crystal & space group & system & experimental value & functional & remark & ΔH$_f$ [eV per atom] \\
\hline
CsIBr & Cm & Cm chemical order, 25% hetero-pairs & - & MACE-MPA-0 (machine-learned potential) & - & -1.32 \\
HfZr$_2$PtAu$_2$Al$_3$ & Amm2 & - & - & r2SCAN meta-GGA & - & -0.89 \\
RbCaLuF6 & P-6 & - & - & GGA-PBEsol & - & -3.73 \\
TaNbCo4Mo2 & P-4m2 & - & - & r2SCAN meta-GGA & doubtful: a missing or small moment may come from starting with too little spin, or none & 0.29 \\
thortveitite-type indium pyrosilicate & - & - & - & TPSS & - & -2.32 \\
AlBAs$_2$ & R3m & - & - & r2SCAN meta-GGA & - & -0.14 \\
Cs$_2$MoF$_6$ & P$\bar{3}$m1 & - & - & r2SCAN meta-GGA & - & -3.00 \\
Mn$_4$Pt$_5$ & I4/mmm & - & - & PET-OMat-S (machine-learned potential) & - & -0.31 \\
Pt$_4$Au$_3$Sn & I4/mmm & - & - & r2SCAN+rVV10 & - & -0.13 \\
LiY$_2$RuO$_6$ & P2$_1$/c & - & - & r2SCAN meta-GGA & - & -2.79 \\
Cs$_2$AuRhF$_6$ & Fm$\bar{3}$m & - & - & r2SCAN meta-GGA & - & -2.09 \\
Y5CoAg4 & P4/mmm & - & - & r2SCAN meta-GGA & - & -0.30 \\
C$_{14}$H$_4$I$_6$N$_4$ & P$\bar{1}$ & - & - & DFT-LDA & doubtful: it includes the strain energy of another functional's geometry & 0.08 \\
GaAl$_3$PSb$_3$ & R3m & - & - & r2SCAN meta-GGA & - & -0.26 \\
C$_2$H$_{14}$F$_4$O$_5$TeZr & P$\bar{1}$ & - & - & HSE06+D3(BJ) & - & -1.30 \\
ScCoBC & Pmc2$_1$ & - & - & MACE-MPA-0 (machine-learned potential) & - & -0.40 \\
Y2SnC & P63/mmc & - & - & r2SCAN+rVV10 & doubtful: it includes the strain energy of another functional's geometry & -0.73 \\
VNbWRu$_3$ & P4mm & - & - & GGA-PBEsol & - & -0.11 \\
NbCoSn & P$\bar{6}$2m & - & - & PET-OMat-S (machine-learned potential) & - & -0.08 \\
CaAg$_6$Si$_2$ & P4/mmm & - & - & DFT-LDA & - & -0.19 \\
CsAgAu$_2$Se$_2$ & C2/m & - & - & HSE06 hybrid DFT & - & -0.58 \\
stannous selenide & F$\bar{4}$3m & - & SnSe (Pnma): formation enthalpy = -88.7 kJ/mol (298.15 K) & TM & - & -0.07 \\
Hf$_2$Cr$_3$Si & P6$_3$/mmc & - & - & MACE-MPA-0 (machine-learned potential) & - & -0.36 \\
Zr$_3$C$_2$N & Immm & - & - & r2SCAN meta-GGA & - & -1.44 \\
CaLi$_2$Ga & Fm$\bar{3}$m & - & - & TM & - & -0.21 \\
Zn$_4$SnSiO$_8$ & P3m1 & - & - & GGA-PBEsol & - & -1.63 \\
BiSbSeTe$_2$ & C2 & - & - & optB88-vdW & - & -0.14 \\
Hf3SnSi & Cmmm & - & - & GGA-PBEsol & - & -0.61 \\
Pt$_3$ZnSb$_2$ & Cmcm & - & - & HSE06 hybrid DFT & - & -0.57 \\
La$_2$NBr$_2$ & P$\bar{3}$m1 & - & - & rev-vdW-DF2 & - & -1.92 \\
Fe$_4$CoRh & F$\bar{4}$3m & - & - & SevenNet-l3i5 (machine-learned potential) & - & 0.01 \\
titanium dinitride & Pnnm & - & - & DFT-LDA & doubtful: it includes the strain energy of another functional's geometry & -1.34 \\